Calculated properties

With PBE, we obtain for CdCSe3 (space group R-3c) a lowest optical phonon at the zone centre (negative if imaginary) of -50.11 cm⁻¹. With PBEsol, we obtain for ZnO (space group F-43m) (-1.2% biaxial strain in the (001) plane) a lowest optical phonon at the zone centre (negative if imaginary) of 384.3 cm⁻¹, a mean lattice thermal conductivity at 300 K of 52.28 W/(m K), a lattice thermal conductivity across the c axis at 300 K of 51.14 W/(m K), a lattice thermal conductivity along the c axis at 300 K of 54.56 W/(m K) and a mean lattice thermal conductivity at 300 K with a single isotope of each element of 58.76 W/(m K). In the lab, unstrained ZnO (P63mc) shows a thermal conductivity of 54 W/(m K) (single crystal, along c, 300 K). In the lab, unstrained ZnO (wurtzite, P63mc) shows a thermal conductivity of 0.54 W/(cm K), or 54 W/(m K) (300 K) and a thermal conductivity of 60 W/(m K) (in the basal plane). With PBEsol, we obtain for delafossite GaCuO₂ (space group R-3m) (remark: doubtful) a lattice thermal conductivity along the c axis at 300 K of 41.44 W/(m K). With r²SCAN, we obtain for Hf (space group P6/mmm) a bulk modulus of 112 GPa. Measurements on Hf (hexagonal, P63/mmc) find a bulk modulus of 110 GPa.